Calculated properties

compound; case; method; remark; diffusion barrier for 10 Å of travel starting at the global-minimum site [eV]
an extra Sb atom in hydrogenated amorphous silicon carbide (SiC:H) with 42% H; charge 0, mean over cells; r2SCAN+rVV10 on r2SCAN geometries; "not checked against measurements; the glass is a bond-switching model; a lower path may be missing"; 3.03
interstitial Mo in a-SiCN:H with 21 at.% H; 0 charge state, average over supercells; r2SCAN meta-GGA; "not checked against measurements; the glass is a bond-switching model; the guest binds to a flaw of the glass in some cells; a lower path may be missing; the glass settles at the lowest site, which raises the barrier"; 5.53
additional W atom in organosilicate glass (SiCOH) with a 25% fraction of CH2 bridging groups; +1 charge state, average over supercells; HSE06 on r2SCAN geometries; "not checked against measurements; the glass is a bond-switching model; a lower path may be missing; charge or spin leaves the guest in some cells; an electronic state is unsure; a saddle is unconfirmed"; 4.17
an extra Co atom in amorphous Na2Si2O5; charge 0, mean over cells; HSE06 on r2SCAN geometries; "not checked against measurements; a learned potential made the glass; an electronic state is unsure; a lower path may be missing"; 1.74
single Ni interstitial in amorphous SiOₓ, x = 1.5; 0 charge state, average over supercells; DD-PBE0 on r2SCAN geometries; "not checked against measurements; the glass is a bond-switching model; an electronic state is unsure"; 1.48
amorphous Y2Si2O7 with one added Ir atom; +1 charge state, average over supercells; PBEsol on r2SCAN geometries; "not checked against measurements; a learned potential made the glass; a lower path may be missing"; 2.84
interstitial Ti in a-SiCN:H with 21 at.% H; 0 charge state, average over supercells; HSE06 on r2SCAN geometries; "not checked against measurements; the glass is a bond-switching model; a saddle is unconfirmed; the guest binds to a flaw of the glass in some cells; an electronic state is unsure; a lower path may be missing"; 4.22
interstitial Ir atom in borosilicate glass with a B:Si ratio of 4:15; 0 charge state, average over supercells; r2SCAN meta-GGA; "not checked against measurements; the glass is a bond-switching model"; 1.89